DFT results

1. CoNi4Cu [P4/mmm]: r²SCAN (remark: metallic, and in good metals electrons carry most of the heat) B/G 2.36, P-wave velocity VP 5.97 km/s, transverse speed of sound 3.11 km/s, Debye velocity 3.48 km/s, characteristic Debye temperature Θ 470 K, minimum lattice thermal conductivity 1.4 W/(m·K)
2. CaCuScTe2Se [Cmcm]: r²SCAN B/G 1.82, P-wave velocity VP 4.09 km/s, transverse speed of sound 2.30 km/s, Debye velocity 2.56 km/s, characteristic Debye temperature Θ 262 K, minimum lattice thermal conductivity 0.57 W/(m·K)
3. Ti4AlN2 [Cmcm]: r²SCAN (remark: metallic, and in good metals electrons carry most of the heat) B/G 1.54, P-wave velocity VP 8.58 km/s, transverse speed of sound 5.06 km/s, Debye velocity 5.61 km/s, characteristic Debye temperature Θ 719 K, minimum lattice thermal conductivity 1.9 W/(m·K)
4. Y4NiAg [F-43m]: r²SCAN (remark: metallic, and in good metals electrons carry most of the heat) B/G 2.40, P-wave velocity VP 3.99 km/s, transverse speed of sound 2.07 km/s, Debye velocity 2.31 km/s, characteristic Debye temperature Θ 236 K, minimum lattice thermal conductivity 0.53 W/(m·K)
5. KLiPO3F·H2O [P21/c]: r²SCAN B/G 2.33, P-wave velocity VP 4.82 km/s, transverse speed of sound 2.52 km/s, Debye velocity 2.82 km/s, characteristic Debye temperature Θ 369 K, minimum lattice thermal conductivity 1.1 W/(m·K)
6. CaZr4O9 [C2/m]: r²SCAN B/G 2.64, P-wave velocity VP 6.66 km/s, transverse speed of sound 3.34 km/s, Debye velocity 3.75 km/s, characteristic Debye temperature Θ 482 K, minimum lattice thermal conductivity 1.4 W/(m·K)
7. RhIrO4 [Cmmm]: r²SCAN (remark: metallic, and in good metals electrons carry most of the heat) B/G 2.60, P-wave velocity VP 6.65 km/s, transverse speed of sound 3.35 km/s, Debye velocity 3.76 km/s, characteristic Debye temperature Θ 511 K, minimum lattice thermal conductivity 1.5 W/(m·K)
8. ScMnAsO [P4/nmm]: r²SCAN B/G 3.39, P-wave velocity VP 4.80 km/s, transverse speed of sound 2.21 km/s, Debye velocity 2.49 km/s, characteristic Debye temperature Θ 298 K, minimum lattice thermal conductivity 0.83 W/(m·K)